Crystal; Case; Theory; Remark; Result
reaction W(C₆H₆)* + O* → W* + cyclo[CH(O)CHCHCHCHCH]* on W(110); -; harmonic transition-state theory on RPBE//rev-vdW-DF2; "the barrier may be far too high, as the path may not begin at the reactant's lowest pose; only an estimate, as no saddle converged"; log10 of the backward rate constant in site⁻¹ s⁻¹ at 300 °C and unit coverages 6.5
the reaction H2* → 2 H* on Al-terminated Al3Ta(110) precovered with 17.2 Al per nm²; 1.4 nm² cell; harmonic transition-state theory on r²SCAN+rVV10//rev-vdW-DF2; the same calculation in rev-vdW-DF2 missed its lab check on clean surfaces' barriers; "log10 of the backward rate constant in site⁻¹ s⁻¹ at 300 °C and unit coverages 2.7; common logarithm of the reaction probability per molecule striking the surface from the gas at 300 °C -10.7"
reaction Al(CH₃CH(CH₂)CH₃)3* + ZrF₄* → Al(CH₃CH(CH₂)CH₃)3F* + ZrF₃* on Al-terminated D023-ZrAl₃(110); -; harmonic transition-state theory on r²SCAN+rVV10//rev-vdW-DF2; "the same calculation in rev-vdW-DF2 missed its lab check on barriers; the path may rise further; only an estimate, as no saddle converged; a reactant or product has no intact minimum"; log10 of the backward rate constant in site⁻¹ s⁻¹ at 300 °C and unit coverages 2.0
dissociation step *Al(CH₃)₂ClF → *Al(CH₃)ClF + *CH₃ on the (110) facet of RuAl terminated by both Al and Ru; -; harmonic transition-state theory on RPBE//rev-vdW-DF2; the barrier may be too low, as DFT didn't follow the whole path; log10 of the backward rate constant in site⁻¹ s⁻¹ at 300 °C and unit coverages 5.4
dissociation of adsorbed Si₃H₈ into adsorbed SiH₃SiH₂ and SiH₃ on the Si-terminated (112) surface of tetragonal MoSi₂ carrying 1.8 C₆H₆ per nm²; surface cell area 1.65 nm²; harmonic transition-state theory on RPBE//rev-vdW-DF2; "an adsorbed state may be short-lived; only an estimate, as no saddle converged"; log10 of the backward rate constant in site⁻¹ s⁻¹ at 300 °C and unit coverages -0.9
reaction HI* → H* + I* on Ru(0001) precovered with 1.3 dmpd per nm²; 1.59 nm² cell, dmpd: 2,4-dimethylpentadienyl; harmonic transition-state theory on rev-vdW-DF2; "this method missed its lab check on clean surfaces' barriers; the saddle is mainly another motion than the bond's breaking"; log10 of the backward rate constant in site⁻¹ s⁻¹ at 300 °C and unit coverages -8.3
reaction Cu(hfac)(cod)* → Cu(CF3C(O)CC(CF3)O)(cod)* + H* on Al/Cu-terminated η2-CuAl(001) (axes b < c < a); cod: 1,5-cyclooctadiene, hfac: hexafluoroacetylacetonate; harmonic transition-state theory on RPBE//rev-vdW-DF2; it probably has a faster way to split; "log10 of the backward rate constant in site⁻¹ s⁻¹ at 300 °C and unit coverages -5.5; common logarithm of the reaction probability per molecule striking the surface from the gas at 300 °C -19.3"
reaction MoO(EtCp)* → Mo(EtCp)* + O* on Mo(110); -; harmonic transition-state theory on optB88-vdW//rev-vdW-DF2; "the same calculation in rev-vdW-DF2 missed its lab check on barriers; an adsorbate's ring lies on the surface, and has nearly left its metal"; log10 of the backward rate constant in site⁻¹ s⁻¹ at 300 °C and unit coverages 7.1
Co(CH₂CHCH₂)(CO)₃* dissociation into Co(CH₂CHCH₂)(CO)₂* and CO* on Co(0001); -; harmonic transition-state theory on optB88-vdW//rev-vdW-DF2; "the same calculation in rev-vdW-DF2 missed its lab check on barriers; it probably has a faster way to split; the saddle is mainly another motion than the bond's breaking"; "log10 of the backward rate constant in site⁻¹ s⁻¹ at 300 °C and unit coverages 6.3; common logarithm of the reaction probability per molecule striking the surface from the gas at 300 °C 0.0"
the reaction Rh(CH2CHCH2)(CO)2* + O* → Rh(CO)2* + CH2CHCH2O* on Rh(111); -; harmonic transition-state theory on r²SCAN+rVV10//rev-vdW-DF2; "the same calculation in rev-vdW-DF2 missed its lab check on barriers; a ligand is bound by another atom than usual; the saddle is only one stage's, and another may be higher; DFT didn't follow the whole path; the slab's lower magnetic state isn't used"; log10 of the backward rate constant in site⁻¹ s⁻¹ at 300 °C and unit coverages 3.3
decomposition of adsorbed SiI₂N(C(CH₃)(NCH₃))(CH₃) to adsorbed N,N'-dimethylacetamidinate and adsorbed SiI₂ over the Co/Si-terminated (110) surface of CoSi₂; Me-amd: N,N'-dimethylacetamidinate; harmonic transition-state theory on rev-vdW-DF2; "this method missed its lab check on barriers; an adsorbate has partly split"; log10 of the backward rate constant in site⁻¹ s⁻¹ at 300 °C and unit coverages 5.8
SiCl₃N(CH₃)₂(a) → SiCl₂N(CH₃)₂(a) + Cl(a) on the Si-terminated (110) face of Mo₅Si₃; -; harmonic transition-state theory on RPBE//rev-vdW-DF2; the saddle is mainly another motion than the bond's breaking; "log10 of the backward rate constant in site⁻¹ s⁻¹ at 300 °C and unit coverages -0.7; common logarithm of the reaction probability per molecule striking the surface from the gas at 300 °C -16.7"